Simulation summary

4-formula-unit SrTiO3 perovskite supercell with 1 La substituted for Sr and 1 Al for Ti, lowest arrangement found, (001) film clamped to the lattice of SrRuO3, space group P1, pseudocubic axes a ≤ b by PBEsol (remark: the same calculation in r2SCAN+rVV10 missed its lab check; for one orientation of the dopants; the cell is polar, so this may be a frozen ferroelectric's response; r2SCAN+rVV10 missed a lab check of how strain shifts anatase's soft mode; omits the quantum motion that keeps real SrTiO3 non-polar) -> frequency of the a-polarised soft phonon 30 cm⁻¹, soft phonon frequency for polarization along b 30 cm⁻¹, frequency of the soft mode polarized along c 119 cm⁻¹, relative contribution of the soft mode to the lattice dielectric constant along a 0.16, soft-mode fraction of the ionic dielectric tensor component ε_ion,bb 0.55, fraction of the c-axis ionic permittivity due to the soft mode 0.10
SrZrO3 (perovskite), film orientation (110), biaxial strain +2%, space group Pnma (No. 62), pseudocubic frame with a ≤ b by r2SCAN+rVV10 (remark: this method missed its lab check; r2SCAN+rVV10 missed a lab check of how strain shifts anatase's soft mode) -> frequency of the a-polarised soft phonon 137 cm⁻¹, soft phonon frequency for polarization along b 137 cm⁻¹, frequency of the soft mode polarized along c 112 cm⁻¹, relative contribution of the soft mode to the lattice dielectric constant along a 0.11, soft-mode fraction of the ionic dielectric tensor component ε_ion,bb 0.11, fraction of the c-axis ionic permittivity due to the soft mode 0.41
rutile TiO2, (110) film strained 25% of the way to the lattice of MoO2, space group Imma, the ideal rutile cell's axes a ≤ b by PBEsol (remark: the same calculation in r2SCAN+rVV10 missed its lab check; r2SCAN+rVV10 missed a lab check of how strain shifts anatase's soft mode; undoped rutile TiO2 comes out much too soft) -> frequency of the a-polarised soft phonon 103 cm⁻¹, soft phonon frequency for polarization along b 103 cm⁻¹, frequency of the soft mode polarized along c 91 cm⁻¹, relative contribution of the soft mode to the lattice dielectric constant along a 0.16, soft-mode fraction of the ionic dielectric tensor component ε_ion,bb 0.16, fraction of the c-axis ionic permittivity due to the soft mode 0.25
perovskite SrTiO3:Ba (4 Ba_Sr per 8 f.u.), one quasi-random cell, (110) film at +2% biaxial strain, space group Cc, pseudocubic axes a ≤ b by r2SCAN+rVV10 (remark: this method missed its lab check; for one orientation of the dopants; the cell is polar, so this may be a frozen ferroelectric's response; r2SCAN+rVV10 missed a lab check of how strain shifts anatase's soft mode; omits the quantum motion that keeps real SrTiO3 non-polar) -> frequency of the a-polarised soft phonon 139 cm⁻¹, soft phonon frequency for polarization along b 139 cm⁻¹, frequency of the soft mode polarized along c 139 cm⁻¹, relative contribution of the soft mode to the lattice dielectric constant along a 0.14, soft-mode fraction of the ionic dielectric tensor component ε_ion,bb 0.14, fraction of the c-axis ionic permittivity due to the soft mode 0.15
perovskite SrTiO3 with 1 C for Ti in 4 formula units, stress-free, space group P1, pseudocubic axes a ≤ b ≤ c by r2SCAN+rVV10 (remark: this method missed its lab check; the cell is polar, so this may be a frozen ferroelectric's response; omits the quantum motion that keeps real SrTiO3 non-polar) -> frequency of the a-polarised soft phonon 188 cm⁻¹, soft phonon frequency for polarization along b 67 cm⁻¹, frequency of the soft mode polarized along c 67 cm⁻¹, relative contribution of the soft mode to the lattice dielectric constant along a 0.11, soft-mode fraction of the ionic dielectric tensor component ε_ion,bb 0.12, fraction of the c-axis ionic permittivity due to the soft mode 0.25
Ruddlesden-Popper-type Sr4Ti3O10, (001) film at -0.5% biaxial strain, space group Cmce, the ideal Ruddlesden-Popper cell's axes a ≤ b by PBEsol (remark: the same calculation in r2SCAN+rVV10 missed its lab check; r2SCAN+rVV10 missed a lab check of how strain shifts anatase's soft mode) -> frequency of the a-polarised soft phonon 66 cm⁻¹, soft phonon frequency for polarization along b 66 cm⁻¹, frequency of the soft mode polarized along c 178 cm⁻¹, relative contribution of the soft mode to the lattice dielectric constant along a 0.29, soft-mode fraction of the ionic dielectric tensor component ε_ion,bb 0.29, fraction of the c-axis ionic permittivity due to the soft mode 0.32
8-formula-unit CaTiO3 perovskite supercell with 2 Y substituted for Ca and 2 Al for Ti, space group P1, single quasi-random configuration, relaxed stress-free cell, referred to pseudocubic axes a ≤ b ≤ c by r2SCAN+rVV10 (remark: this method missed its lab check; the perovskite cell's tilts and polarity may come from its cation order; the cell is polar, so this may be a frozen ferroelectric's response) -> frequency of the a-polarised soft phonon 119 cm⁻¹, soft phonon frequency for polarization along b 127 cm⁻¹, frequency of the soft mode polarized along c 127 cm⁻¹, relative contribution of the soft mode to the lattice dielectric constant along a 0.23, soft-mode fraction of the ionic dielectric tensor component ε_ion,bb 0.20, fraction of the c-axis ionic permittivity due to the soft mode 0.12
perovskite SrTiO3 with 1 Zr for Ti in 4 formula units, (110) film clamped to the lattice of SrRuO3, space group P1, pseudocubic axes a ≤ b by PBEsol (remark: the same calculation in r2SCAN+rVV10 missed its lab check; for one orientation of the dopants; the cell is polar, so this may be a frozen ferroelectric's response; r2SCAN+rVV10 missed a lab check of how strain shifts anatase's soft mode; omits the quantum motion that keeps real SrTiO3 non-polar) -> frequency of the a-polarised soft phonon 131 cm⁻¹, soft phonon frequency for polarization along b 46 cm⁻¹, frequency of the soft mode polarized along c 94 cm⁻¹, relative contribution of the soft mode to the lattice dielectric constant along a 0.11, soft-mode fraction of the ionic dielectric tensor component ε_ion,bb 0.18, fraction of the c-axis ionic permittivity due to the soft mode 0.13
rutile TiO2 with 2 Al for Ti and 1 O vacancy in 8 formula units, lowest arrangement found, (101) film strained 50% of the way to the lattice of SnO2, space group P1, the ideal rutile cell's axes by LDA (remark: the same calculation in r2SCAN+rVV10 missed its lab check; the cell is polar, so this may be a frozen ferroelectric's response; r2SCAN+rVV10 missed a lab check of how strain shifts anatase's soft mode; undoped rutile TiO2 comes out much too soft) -> frequency of the a-polarised soft phonon 244 cm⁻¹, soft phonon frequency for polarization along b 244 cm⁻¹, frequency of the soft mode polarized along c 127 cm⁻¹, relative contribution of the soft mode to the lattice dielectric constant along a 0.11, soft-mode fraction of the ionic dielectric tensor component ε_ion,bb 0.12, fraction of the c-axis ionic permittivity due to the soft mode 0.60
anatase TiO2 with 1 Y for Ti and 1 Ta for Ti in 8 formula units, lowest arrangement found, stress-free, space group P1, the ideal anatase cell's axes a ≤ b by LDA (remark: the same calculation in r2SCAN+rVV10 missed its lab check; the cell is polar, so this may be a frozen ferroelectric's response) -> frequency of the a-polarised soft phonon 147 cm⁻¹, soft phonon frequency for polarization along b 30 cm⁻¹, frequency of the soft mode polarized along c 267 cm⁻¹, relative contribution of the soft mode to the lattice dielectric constant along a 0.12, soft-mode fraction of the ionic dielectric tensor component ε_ion,bb 0.46, fraction of the c-axis ionic permittivity due to the soft mode 0.22
Ruddlesden-Popper-type Ba2HfO4, stress-free I4/mmm structure, axes of the undistorted Ruddlesden-Popper cell, a ≤ b by LDA (remark: the same calculation in r2SCAN+rVV10 missed its lab check) -> frequency of the a-polarised soft phonon 98 cm⁻¹, soft phonon frequency for polarization along b 98 cm⁻¹, frequency of the soft mode polarized along c 145 cm⁻¹, relative contribution of the soft mode to the lattice dielectric constant along a 0.62, soft-mode fraction of the ionic dielectric tensor component ε_ion,bb 0.62, fraction of the c-axis ionic permittivity due to the soft mode 0.34
rutile TiO2 with 1 In for Ti and 1 interstitial Li in 8 formula units, lowest arrangement found, stress-free, space group P1, the ideal rutile cell's axes a ≤ b by LDA (remark: the same calculation in r2SCAN+rVV10 missed its lab check; functionals disagree on how polar it is; the cell is polar, so this may be a frozen ferroelectric's response; undoped rutile TiO2 comes out much too soft) -> frequency of the a-polarised soft phonon 57 cm⁻¹, soft phonon frequency for polarization along b 47 cm⁻¹, frequency of the soft mode polarized along c 47 cm⁻¹, relative contribution of the soft mode to the lattice dielectric constant along a 0.37, soft-mode fraction of the ionic dielectric tensor component ε_ion,bb 0.63, fraction of the c-axis ionic permittivity due to the soft mode 0.22
(111) superlattice composed of the perovskites SrTiO3 and CaZrO3, 3 and 1 cation planes in turn, stress-free, space group R3, pseudocubic axes a ≤ b ≤ c by LDA (remark: the same calculation in r2SCAN+rVV10 missed its lab check; the cell is polar, so this may be a frozen ferroelectric's response; omits the quantum motion that keeps real SrTiO3 non-polar) -> frequency of the a-polarised soft phonon 178 cm⁻¹, soft phonon frequency for polarization along b 178 cm⁻¹, frequency of the soft mode polarized along c 197 cm⁻¹, relative contribution of the soft mode to the lattice dielectric constant along a 0.11, soft-mode fraction of the ionic dielectric tensor component ε_ion,bb 0.15, fraction of the c-axis ionic permittivity due to the soft mode 0.16
anatase TiO2 with 1 Gd for Ti and 1 interstitial H in 8 formula units, lowest arrangement found, stress-free, space group P1, the ideal anatase cell's axes a ≤ b by r2SCAN+rVV10 (remark: this method missed its lab check; the cell is polar, so this may be a frozen ferroelectric's response) -> frequency of the a-polarised soft phonon 274 cm⁻¹, soft phonon frequency for polarization along b 92 cm⁻¹, frequency of the soft mode polarized along c 311 cm⁻¹, relative contribution of the soft mode to the lattice dielectric constant along a 0.23, soft-mode fraction of the ionic dielectric tensor component ε_ion,bb 0.44, fraction of the c-axis ionic permittivity due to the soft mode 0.10
La-substituted SrHfO3 perovskite (2 La replacing Sr, 1 Sr vacancy, 8-f.u. cell), lowest-energy configuration found, zero stress, space group Pm, pseudocubic axes with a ≤ b ≤ c by PBEsol (remark: the same calculation in r2SCAN+rVV10 missed its lab check) -> frequency of the a-polarised soft phonon 126 cm⁻¹, soft phonon frequency for polarization along b 87 cm⁻¹, frequency of the soft mode polarized along c 218 cm⁻¹, relative contribution of the soft mode to the lattice dielectric constant along a 0.15, soft-mode fraction of the ionic dielectric tensor component ε_ion,bb 0.12, fraction of the c-axis ionic permittivity due to the soft mode 0.14
perovskite CaTiO3 with 1 N_O and 1 F_O substitutions in 8 formula units, lowest-energy configuration found, zero stress, space group P1, pseudocubic axes with a ≤ b ≤ c by r2SCAN+rVV10 (remark: this method missed its lab check; functionals disagree on how polar it is; the cell is polar, so this may be a frozen ferroelectric's response) -> frequency of the a-polarised soft phonon 98 cm⁻¹, soft phonon frequency for polarization along b 98 cm⁻¹, frequency of the soft mode polarized along c 93 cm⁻¹, relative contribution of the soft mode to the lattice dielectric constant along a 0.11, soft-mode fraction of the ionic dielectric tensor component ε_ion,bb 0.10, fraction of the c-axis ionic permittivity due to the soft mode 0.68
rocksalt-structured SrO, stress-free, space group Fm-3m, pseudocubic axes a ≤ b ≤ c by r2SCAN+rVV10 (remark: this method missed its lab check) -> frequency of the a-polarised soft phonon 221 cm⁻¹, soft phonon frequency for polarization along b 221 cm⁻¹, frequency of the soft mode polarized along c 221 cm⁻¹, relative contribution of the soft mode to the lattice dielectric constant along a 1, soft-mode fraction of the ionic dielectric tensor component ε_ion,bb 1, fraction of the c-axis ionic permittivity due to the soft mode 1
8-formula-unit CaTiO3 perovskite supercell with 4 La substituted for Ca and 4 Ga for Ti, space group P1, single quasi-random configuration, relaxed stress-free cell, referred to pseudocubic axes a ≤ b ≤ c by r2SCAN+rVV10 (remark: this method missed its lab check; the perovskite cell's tilts and polarity may come from its cation order; the cell is polar, so this may be a frozen ferroelectric's response) -> frequency of the a-polarised soft phonon 84 cm⁻¹, soft phonon frequency for polarization along b 84 cm⁻¹, frequency of the soft mode polarized along c 230 cm⁻¹, relative contribution of the soft mode to the lattice dielectric constant along a 0.14, soft-mode fraction of the ionic dielectric tensor component ε_ion,bb 0.46, fraction of the c-axis ionic permittivity due to the soft mode 0.21
rutile TiO2 with 2 Sc for Ti and 2 F for O in 8 formula units, lowest arrangement found, stress-free, space group P1, the ideal rutile cell's axes a ≤ b by PBEsol (remark: the same calculation in r2SCAN+rVV10 missed its lab check; the cell is polar, so this may be a frozen ferroelectric's response; undoped rutile TiO2 comes out much too soft) -> frequency of the a-polarised soft phonon 85 cm⁻¹, soft phonon frequency for polarization along b 95 cm⁻¹, frequency of the soft mode polarized along c 203 cm⁻¹, relative contribution of the soft mode to the lattice dielectric constant along a 0.21, soft-mode fraction of the ionic dielectric tensor component ε_ion,bb 0.35, fraction of the c-axis ionic permittivity due to the soft mode 0.11
rutile TiO2 with 4 Al for Ti and 2 O vacancies in 8 formula units, lowest arrangement found, stress-free, space group P1, the ideal rutile cell's axes a ≤ b by r2SCAN+rVV10 (remark: this method missed its lab check; the rutile cell is probably only metastable; undoped rutile TiO2 comes out much too soft) -> frequency of the a-polarised soft phonon 134 cm⁻¹, soft phonon frequency for polarization along b 119 cm⁻¹, frequency of the soft mode polarized along c 395 cm⁻¹, relative contribution of the soft mode to the lattice dielectric constant along a 0.18, soft-mode fraction of the ionic dielectric tensor component ε_ion,bb 0.27, fraction of the c-axis ionic permittivity due to the soft mode 0.20
SrTiO3 (perovskite), epitaxial (001) film, -1% in-plane biaxial strain, I4cm symmetry, axes apc ≤ bpc by LDA (remark: the same calculation in r2SCAN+rVV10 missed its lab check; functionals disagree on how polar it is; the cell is polar, so this may be a frozen ferroelectric's response; r2SCAN+rVV10 missed a lab check of how strain shifts anatase's soft mode; omits the quantum motion that keeps real SrTiO3 non-polar) -> frequency of the a-polarised soft phonon 113 cm⁻¹, soft phonon frequency for polarization along b 112 cm⁻¹, frequency of the soft mode polarized along c 61 cm⁻¹, relative contribution of the soft mode to the lattice dielectric constant along a 0.95, soft-mode fraction of the ionic dielectric tensor component ε_ion,bb 0.96, fraction of the c-axis ionic permittivity due to the soft mode 1
anatase TiO2 with 1 Al for Ti and 1 V for Ti in 8 formula units, lowest arrangement found, stress-free, space group P2, the ideal anatase cell's axes a ≤ b by r2SCAN+rVV10 (remark: this method missed its lab check; functionals disagree on whether it's polar; the cell is polar, so this may be a frozen ferroelectric's response) -> frequency of the a-polarised soft phonon 54 cm⁻¹, soft phonon frequency for polarization along b 54 cm⁻¹, frequency of the soft mode polarized along c 54 cm⁻¹, relative contribution of the soft mode to the lattice dielectric constant along a 0.22, soft-mode fraction of the ionic dielectric tensor component ε_ion,bb 0.22, fraction of the c-axis ionic permittivity due to the soft mode 0.12
superlattice built from repeated rutile TiO2/SiO2 (001) bilayers, 3/1 cation-layer stacking, stress-free Amm2 structure, axes of the ideal rutile cell, a ≤ b by r2SCAN+rVV10 (remark: this method missed its lab check; the cell is polar, so this may be a frozen ferroelectric's response; undoped rutile TiO2 comes out much too soft) -> frequency of the a-polarised soft phonon 180 cm⁻¹, soft phonon frequency for polarization along b 180 cm⁻¹, frequency of the soft mode polarized along c 150 cm⁻¹, relative contribution of the soft mode to the lattice dielectric constant along a 0.34, soft-mode fraction of the ionic dielectric tensor component ε_ion,bb 0.34, fraction of the c-axis ionic permittivity due to the soft mode 0.58
CaTiO3 (perovskite, 8 f.u.) with Al-for-Ti substitution (×1) and interstitial H (×1), lowest-energy configuration found, zero stress, space group P1, pseudocubic axes with a ≤ b ≤ c by PBEsol (remark: the same calculation in r2SCAN+rVV10 missed its lab check; the cell is polar, so this may be a frozen ferroelectric's response) -> frequency of the a-polarised soft phonon 117 cm⁻¹, soft phonon frequency for polarization along b 60 cm⁻¹, frequency of the soft mode polarized along c 60 cm⁻¹, relative contribution of the soft mode to the lattice dielectric constant along a 0.18, soft-mode fraction of the ionic dielectric tensor component ε_ion,bb 0.47, fraction of the c-axis ionic permittivity due to the soft mode 0.27
B1-SrO/B1-BaO (110) superlattice, 2 and 2 cation planes in turn, stress-free, space group Pmmn, pseudocubic axes a ≤ b by PBEsol (remark: the same calculation in r2SCAN+rVV10 missed its lab check) -> frequency of the a-polarised soft phonon 64 cm⁻¹, soft phonon frequency for polarization along b 64 cm⁻¹, frequency of the soft mode polarized along c 110 cm⁻¹, relative contribution of the soft mode to the lattice dielectric constant along a 0.30, soft-mode fraction of the ionic dielectric tensor component ε_ion,bb 0.30, fraction of the c-axis ionic permittivity due to the soft mode 0.17
rutile TiO2, epitaxial (001) film, +2% misfit strain, I-4 phase, ideal rutile frame with a ≤ b by PBEsol (remark: the same calculation in r2SCAN+rVV10 missed its lab check; r2SCAN+rVV10 missed a lab check of how strain shifts anatase's soft mode; undoped rutile TiO2 comes out much too soft) -> frequency of the a-polarised soft phonon 109 cm⁻¹, soft phonon frequency for polarization along b 109 cm⁻¹, frequency of the soft mode polarized along c 111 cm⁻¹, relative contribution of the soft mode to the lattice dielectric constant along a 0.44, soft-mode fraction of the ionic dielectric tensor component ε_ion,bb 0.44, fraction of the c-axis ionic permittivity due to the soft mode 0.40
Sr2TiO4 in the Ruddlesden-Popper structure with lanthanum on strontium sites and scandium on titanium sites (1 La and 1 Sc in 4 formula units), lowest arrangement found, stress-free, space group P1, the ideal Ruddlesden-Popper cell's axes a ≤ b by PBEsol (remark: the same calculation in r2SCAN+rVV10 missed its lab check; the cell is polar, so this may be a frozen ferroelectric's response) -> frequency of the a-polarised soft phonon 67 cm⁻¹, soft phonon frequency for polarization along b 65 cm⁻¹, frequency of the soft mode polarized along c 210 cm⁻¹, relative contribution of the soft mode to the lattice dielectric constant along a 0.16, soft-mode fraction of the ionic dielectric tensor component ε_ion,bb 0.22, fraction of the c-axis ionic permittivity due to the soft mode 0.17
KNbO3 (perovskite), epitaxial (001) film, -2% in-plane biaxial strain, P4mm symmetry, axes apc ≤ bpc by PBEsol (remark: the same calculation in r2SCAN+rVV10 missed its lab check; the cell is polar, so this may be a frozen ferroelectric's response; r2SCAN+rVV10 missed a lab check of how strain shifts anatase's soft mode) -> frequency of the a-polarised soft phonon 81 cm⁻¹, soft phonon frequency for polarization along b 80 cm⁻¹, frequency of the soft mode polarized along c 179 cm⁻¹, relative contribution of the soft mode to the lattice dielectric constant along a 0.97, soft-mode fraction of the ionic dielectric tensor component ε_ion,bb 0.97, fraction of the c-axis ionic permittivity due to the soft mode 0.14
anatase cell of 8 TiO2 units with 2 of its titanium atoms replaced by germanium, SG C2/m, 1 SQS cell, unstressed, ideal-anatase axes a ≤ b by LDA (remark: the same calculation in r2SCAN+rVV10 missed its lab check) -> frequency of the a-polarised soft phonon 204 cm⁻¹, soft phonon frequency for polarization along b 205 cm⁻¹, frequency of the soft mode polarized along c 322 cm⁻¹, relative contribution of the soft mode to the lattice dielectric constant along a 0.16, soft-mode fraction of the ionic dielectric tensor component ε_ion,bb 0.11, fraction of the c-axis ionic permittivity due to the soft mode 0.11
perovskite BaTiO3, (111) film at 0% biaxial strain, space group R3m, pseudocubic axes a ≤ b ≤ c by LDA (remark: the same calculation in r2SCAN+rVV10 missed its lab check; functionals give different space groups; the cell is polar, so this may be a frozen ferroelectric's response; r2SCAN+rVV10 missed a lab check of how strain shifts anatase's soft mode) -> frequency of the a-polarised soft phonon 152 cm⁻¹, soft phonon frequency for polarization along b 152 cm⁻¹, frequency of the soft mode polarized along c 152 cm⁻¹, relative contribution of the soft mode to the lattice dielectric constant along a 0.87, soft-mode fraction of the ionic dielectric tensor component ε_ion,bb 0.13, fraction of the c-axis ionic permittivity due to the soft mode 0.18
Ruddlesden-Popper-type Ba2TiO4, (001) film coherently strained by -2% in plane, I4/mmm, undistorted RP cell frame with a ≤ b by PBEsol (remark: the same calculation in r2SCAN+rVV10 missed its lab check; r2SCAN+rVV10 missed a lab check of how strain shifts anatase's soft mode) -> frequency of the a-polarised soft phonon 146 cm⁻¹, soft phonon frequency for polarization along b 146 cm⁻¹, frequency of the soft mode polarized along c 180 cm⁻¹, relative contribution of the soft mode to the lattice dielectric constant along a 0.99, soft-mode fraction of the ionic dielectric tensor component ε_ion,bb 0.99, fraction of the c-axis ionic permittivity due to the soft mode 0.53
rutile TiO2 with 1 Ti replaced by Ba and 1 oxygen vacancy in a supercell of 12 formula units, stress-free P1 cell, most stable atomic arrangement found, axes from the ideal rutile unit cell (a ≤ b) by r2SCAN+rVV10 (remark: this method missed its lab check; the rutile cell is probably only metastable; the rutile cell is partly reconstructed; the rutile cell can't hold a distortion that may lower it; the cell is polar, so this may be a frozen ferroelectric's response; undoped rutile TiO2 comes out much too soft) -> frequency of the a-polarised soft phonon 168 cm⁻¹, soft phonon frequency for polarization along b 168 cm⁻¹, frequency of the soft mode polarized along c 105 cm⁻¹, relative contribution of the soft mode to the lattice dielectric constant along a 0.17, soft-mode fraction of the ionic dielectric tensor component ε_ion,bb 0.15, fraction of the c-axis ionic permittivity due to the soft mode 0.16